First-principles data

DFT (r2SCAN) predicts that LiInAs$_{2}$O$_{7}$ (C2, no. 5) has a number of 5s electrons per indium atom in filled states of 0.5, a VBM-referenced center of mass of the occupied In 5s partial DOS of -5.33 eV, a number of 5p electrons per indium atom in filled states of 0.7, a VBM-referenced center of mass of the occupied In 5p partial DOS of -3.59 eV, a number of 4s electrons per arsenic atom in filled states of 0.5 and a VBM-referenced center of mass of the occupied As 4s partial DOS of -8.34 eV.